DFT results

Ge1 La6 Se5 (010) (space group C2/m), 12.8 Å thick layer by HSE06 => E_vac − E_F 2.36 eV
Mo9 Ta2 (100) (space group P-1), 15.5 Å thick layer by HISS+SOC => E_vac − E_F 4.11 eV
Bi2 Ca1 Sn2 (10-11) (space group R-3m), 7.7 Å thick layer by SOGGA => E_vac − E_F 4.09 eV
Mn1 Ni2, (001) film, thickness ≈ 11 Å, indexed as {100} in the underlying cubic cell, Pd substituted for the outermost Mn by PBEsol => E_vac − E_F 5.12 eV
Fe1 Mn1 Ni2 (11-20) (space group R3m), 4.9 Å thick layer by PBEsol (remark: doubtful) => E_vac − E_F 4.38 eV
Ni4 P2 Yb1 (001) (space group P42/mnm), 5.3 Å thick layer by r2SCAN => E_vac − E_F 3.97 eV
Ag1 Cu5 Zn4 (101) (space group P4/mmm), 11.4 Å thick layer by PBEsol => E_vac − E_F 4.30 eV
Y2ZnSn (space group P21/m), (010) surface, 6.3 Å film by r2SCAN+D3(BJ)-ATM => E_vac − E_F 3.46 eV
Au2 Ba1 Sb1 Sn1 (100) (space group I-4m2), 9.4 Å thick layer by r2SCAN+D3(BJ)-ATM => E_vac − E_F 3.68 eV
Co1 Ga1 Nb1 Rh1 (110) (space group F-43m), 6.4 Å thick layer by BEEF-vdW => E_vac − E_F 4.55 eV
Ga1 Ir2 Ti1 (100) (space group I4/mmm), 8.1 Å thick layer by r2SCAN+SOC => E_vac − E_F 4.53 eV
Au2 Ge1 Sb1 (100) (space group Pmmn), 12.5 Å thick layer by r2SCAN+SOC => E_vac − E_F 4.60 eV
LaCuRhGe2 (space group I-4m2), (100) surface, 4.2 Å film by PBEsol => E_vac − E_F 3.81 eV
Co1 Ru2 (11-20) (space group P-6m2), 6.6 Å thick layer by HSEsol => E_vac − E_F 4.38 eV
CoTiO3 (space group R-3), (0001) surface, 9.2 Å film by PBEsol => E_vac − E_F 4.83 eV
Al3 Pt1 (100) (space group Pnma), 10.2 Å thick layer by r2SCAN => E_vac − E_F 4.28 eV
B2 Nb2 Ti1 (100) (space group P4/mbm), 12.2 Å thick layer by PBEsol => E_vac − E_F 3.71 eV
Bi2 La3 Se1, (10-10) film, ~12 Å thick, indexed on the ordered crystal's axes by HSE06 => E_vac − E_F 3.10 eV
Hf3Ta2Se10 (space group C2/m), sheet, 1 layer by r2SCAN+rVV10 => E_vac − E_F 5.31 eV
Ge1 Mo1 O2 (11-20) (space group R-3m), 5.6 Å thick layer by r2SCAN => E_vac − E_F 4.29 eV
TiTe (space group Pnma), (100) surface, 10.1 Å film by r2SCAN+rVV10 => E_vac − E_F 4.66 eV
Al1 Pd1 Sr2 (11-20) (space group R3m), 4.4 Å thick layer by r2SCAN => E_vac − E_F 2.79 eV
Cu7 Pt3 (010) (space group C2/m), 5.6 Å thick layer by PBEsol => E_vac − E_F 5.16 eV
MgCdS2, (010) film, about 13 Å thick, with Hg for the outermost Mg by r2SCAN (remark: doubtful) => E_vac − E_F 4.99 eV
Ba1 Ge4 Pd4 (101) (space group I4/m), 8.3 Å thick layer by r2SCAN => E_vac − E_F 3.05 eV
Ca2 Hf1 Ir3 (10-10) (space group P63/mmc), 14.7 Å thick layer by r2SCAN => E_vac − E_F 3.22 eV
C1 Hf1 Zr1 (11-20) (space group P3m1), 6.5 Å thick layer by PBEsol => E_vac − E_F 3.21 eV
Sn1 Te3 (110) (space group P4/mmm), 9.4 Å thick layer by LDA => E_vac − E_F 4.60 eV
In2ZrTe3 (space group C2/m), (010) surface, 6.4 Å film by vdW-DF3-opt2 => E_vac − E_F 4.61 eV
Cu2 Sn1 Te3 (100) (space group Imm2), 8.6 Å thick layer by HSE06 => E_vac − E_F 5.30 eV
Nb5Ru (space group P4/mmm), (110) surface, 4.5 Å film by r2SCAN+D3(BJ) => E_vac − E_F 4.33 eV
La2 Ni4 P3 (100) (space group I-4m2), 3.9 Å thick layer by r2SCAN+rVV10 => E_vac − E_F 3.84 eV